DFT results

According to r2SCAN on r2SCAN+rVV10 geometries, a C atom (in C5H5; bonded to H and 2 C; one of 4 alike) of reacted MgCp2 (split into C5H5Mg (on O) and C5H5 (on Si)) on dehydrated a-SiO2 (strained, exposed Si sites, 1.4 free OH nm⁻²) (surface coverage 0.69 nm⁻²) (remark: one small patch, and a learned potential made the glass; the surface is metastable, as it has a lower form; other products may be lower) has a C Bader charge (ground state) of -0.17 e, a net Bader charge of the core-ionized carbon atom, core-hole charge included of -1.21 e, an extra electrons in the adsorbate's Bader volumes with the core hole relative to the ground state (overestimate of charge transfer) of 0.12 and a full span of initial-state C 1s XPS shifts within the set of like atoms (highest − lowest) of 0.20 eV.